| formula | symmetry | system | functional | theoretical largest energy gap near the Fermi level [eV] | theoretical occupied-unoccupied gap [eV] |
|---|---|---|---|---|---|
| MgPb$_3$SnS$_5$ | Cm | neutral Mg self-interstitial (Mg$_\text{i}$), 30-atom host supercell | SCAN0 | 1.669 | 1.669 |